formula  space group  case  method  remark  result
orthorhombic As1 Ga6 P2 Sb3  Pmm2  on the lattice of In6P2AsSb3  GGA-PBEsol  -  avg. NN distance r$_{NN}$ 2.676 Å; average of the 4 shortest interatomic distances from the Ga site 2.701 Å
trigonal Nb1 Se3 Te1 Ti1  P3m1  +1.5% biaxial strain in the (0001) plane, other dimensions held  r²SCAN+rVV10  -  avg. NN distance r$_{NN}$ 2.637 Å; shortest Nb–neighbor distance in the first coordination shell 2.599 Å; distance from niobium to the furthest atom in its first coordination sphere 2.815 Å
tetragonal F4 I1 K1  I4/mcm  -  r²SCAN  doubtful  avg. NN distance r$_{NN}$ 2.156 Å; c-axis lattice parameter 11.35 Å; average of the 4 shortest interatomic distances from the I site 2.039 Å
cubic O3 Sr1 Ta1  Pm-3m  on the lattice of SrRuO3  GGA-PBEsol  -  avg. NN distance r$_{NN}$ 2.118 Å; average of the 6 shortest interatomic distances from the Ta site 1.956 Å
Zr  Fm-3m  -  GGA-PBEsol  doubtful  avg. NN distance r$_{NN}$ 3.158 Å; average of the 12 shortest interatomic distances from the Zr site 3.158 Å
trigonal Cd2 Te3 Zn1  P3m1  -3.6% biaxial strain in the (0001) plane, other dimensions held  GGA-PBE  -  avg. NN distance r$_{NN}$ 2.711 Å; shortest Cd–neighbor distance in the first coordination shell 2.775 Å; distance from cadmium to the furthest atom in its first coordination sphere 2.801 Å
rhombohedral ordered Mg$_{0.5}$Zn$_{0.5}$O  R-3m  +2.25% biaxial strain in the (0001) plane, other dimensions held  GGA-PBE  -  avg. NN distance r$_{NN}$ 2.170 Å; shortest Zn–neighbor distance in the first coordination shell 2.190 Å; distance from zinc to the furthest atom in its first coordination sphere 2.201 Å
CuInSe2  R3m  +2% uniaxial strain along [11-20], other dimensions held  GGA-PBEsol  -  avg. NN distance r$_{NN}$ 2.464 Å; shortest Cu–neighbor distance in the first coordination shell 2.409 Å; distance from copper to the furthest atom in its first coordination sphere 2.493 Å
tetragonal Bi1 Na1 S1 Se1  I4$_1$md  -1.5% biaxial strain in the (110) plane, other dimensions held  GGA-PBE  -  avg. NN distance r$_{NN}$ 2.841 Å; shortest S–neighbor distance in the first coordination shell 2.792 Å; distance from sulfur to the furthest atom in its first coordination sphere 2.977 Å
monoclinic Ag1 Cu4 Pt1  Pm  on the lattice of NiAgCu4  GGA-PBEsol  -  avg. NN distance r$_{NN}$ 2.498 Å; average of the 12 shortest interatomic distances from the Pt site 2.591 Å
trigonal O4 Si1 Ti1  P-3m1  on the lattice of HfSiO4  r²SCAN  -  avg. NN distance r$_{NN}$ 1.740 Å; average of the 4 shortest interatomic distances from the Ti site 1.849 Å
InSe  -  sheet, -0.5% biaxial strain in its plane  GGA-PBE  -  avg. NN distance r$_{NN}$ 2.670 Å; vertical distance between the top and bottom atoms 5.396 Å; shortest Se–neighbor distance in the first coordination shell 2.670 Å; distance from selenium to the furthest atom in its first coordination sphere 2.670 Å
cubic Co1 Pb1  Pm-3m  on the lattice of CoSn  GGA-PBEsol  -  avg. NN distance r$_{NN}$ 2.687 Å; average of the 8 shortest interatomic distances from the Pb site 2.687 Å
rhombohedral B1 In1 P2  R3m  +2.4% biaxial strain in the (0001) plane, other dimensions held  GGA-PBE  -  avg. NN distance r$_{NN}$ 2.159 Å; shortest P–neighbor distance in the first coordination shell 1.948 Å; distance from phosphorus to the furthest atom in its first coordination sphere 2.262 Å
monoclinic Ag1 Cu1 Se3 Sn1  Cm  +1.5% uniaxial strain along [100], other dimensions held  GGA-PBEsol  -  avg. NN distance r$_{NN}$ 2.461 Å; shortest Cu–neighbor distance in the first coordination shell 2.385 Å; distance from copper to the furthest atom in its first coordination sphere 2.436 Å
tetragonal Ga3 Zr1  I4/mmm  on the lattice of TaGa3  GGA-PBEsol  -  avg. NN distance r$_{NN}$ 2.671 Å; average of the 12 shortest interatomic distances from the Zr site 2.802 Å
trigonal Te  -  +1.5% shear strain between [1-100] and [0001]  PBE+D3(BJ)  doubtful  avg. NN distance r$_{NN}$ 2.908 Å; shortest Te–neighbor distance in the first coordination shell 2.908 Å; distance from tellurium to the furthest atom in its first coordination sphere 2.908 Å
beta-LiAl  Fd-3m  +1.5% biaxial strain in the (001) plane, other dimensions held  GGA-PBEsol  -  avg. NN distance r$_{NN}$ 2.764 Å; shortest Li–neighbor distance in the first coordination shell 2.764 Å; distance from lithium to the furthest atom in its first coordination sphere 2.764 Å
orthorhombic Al1 Bi2 Fe1 O6  Pmm2  +2% biaxial strain in the (001) plane, other dimensions held  rev-vdW-DF2  not the ground state  avg. NN distance r$_{NN}$ 1.961 Å; shortest Bi–neighbor distance in the first coordination shell 2.331 Å; distance from bismuth to the furthest atom in its first coordination sphere 2.336 Å
monoclinic Cu2 In1 O4 Sc1  C2/m  on the lattice of Cu2InAlO4  GGA-PBEsol  -  avg. NN distance r$_{NN}$ 1.852 Å; average of the 6 shortest interatomic distances from the Sc site 2.049 Å
hexagonal ordered Ba$_{0.5}$Sr$_{0.5}$Au$_5$  P6/mmm  +1.6% uniaxial strain along [0001], other dimensions held  GGA-PBEsol  doubtful: the k-mesh, or the interpolation on it, may be too coarse  avg. NN distance r$_{NN}$ 2.898 Å; shortest Au–neighbor distance in the first coordination shell 2.817 Å; distance from gold to the furthest atom in its first coordination sphere 2.852 Å
TaS2  -  sheet  GGA-PBEsol  -  avg. NN distance r$_{NN}$ 2.460 Å; vertical distance between the top and bottom atoms 3.116 Å; unit cell dimension a 3.298 Å; average of the 6 shortest interatomic distances from the Ta site 2.460 Å
monoclinic ordered MoS$_{1.25}$Se$_{0.75}$  Cm  -3.6% biaxial strain in the (100) plane, other dimensions held  PBE+D3(BJ)  -  avg. NN distance r$_{NN}$ 2.407 Å; shortest S–neighbor distance in the first coordination shell 2.371 Å; distance from sulfur to the furthest atom in its first coordination sphere 2.382 Å
Re1 Se1 Te1  -  two-dimensional (2D) nanosheet  GGA-PBEsol  -  avg. NN distance r$_{NN}$ 2.545 Å; vertical distance between the top and bottom atoms 3.495 Å; unit cell dimension a 3.613 Å; unit cell dimension b 5.931 Å; average of the 6 shortest interatomic distances from the Re site 2.589 Å
monoclinic ordered In$_{0.5}$Ga$_{0.25}$Al$_{0.25}$P$_{0.5}$As$_{0.5}$  Pm  +3.6% biaxial strain in the (010) plane, other dimensions held  GGA-PBE  -  avg. NN distance r$_{NN}$ 2.525 Å; shortest As–neighbor distance in the first coordination shell 2.529 Å; distance from arsenic to the furthest atom in its first coordination sphere 2.750 Å
Na2Ag3Cl5  C2/m  -3% biaxial strain in the (100) plane, other dimensions held  GGA-PBEsol  -  avg. NN distance r$_{NN}$ 2.679 Å; shortest Na–neighbor distance in the first coordination shell 2.697 Å; distance from sodium to the furthest atom in its first coordination sphere 2.759 Å
monoclinic Rh2 Ru3  C2/m  +6.75% shear strain between [001] and [010]  GGA-PBE  -  avg. NN distance r$_{NN}$ 2.607 Å; shortest Ru–neighbor distance in the first coordination shell 2.585 Å; distance from ruthenium to the furthest atom in its first coordination sphere 2.851 Å
monoclinic Nb2 Ni1 O8 Sn1  C2/m  on the lattice of NiSnV2O8  GGA-PBE  -  avg. NN distance r$_{NN}$ 1.869 Å; average of the 4 shortest interatomic distances from the Nb site 1.856 Å
Ga3AlO6  Cm  -2.25% biaxial strain in the (010) plane, other dimensions held  GGA-PBEsol  -  avg. NN distance r$_{NN}$ 1.814 Å; shortest Al–neighbor distance in the first coordination shell 1.755 Å; distance from aluminum to the furthest atom in its first coordination sphere 1.778 Å
monoclinic Co1 Os1 Sb4  P2/m  +2% biaxial strain in the (001) plane, other dimensions held  LDA  -  avg. NN distance r$_{NN}$ 2.552 Å; shortest Sb–neighbor distance in the first coordination shell 2.519 Å; distance from antimony to the furthest atom in its first coordination sphere 2.949 Å
hexagonal Cs5 Na1 Se3  P-62m  on the lattice of Rb5NaSe3  GGA-PBE  -  avg. NN distance r$_{NN}$ 3.202 Å; mean first-shell distance at the Cs site 3.643 Å
tetragonal Bi1 Hf2 K1 O6  P4/mmm  -  GGA-PBEsol  doubtful  avg. NN distance r$_{NN}$ 2.207 Å; c-axis lattice parameter 8.215 Å; average of the 6 shortest interatomic distances from the Hf site 2.060 Å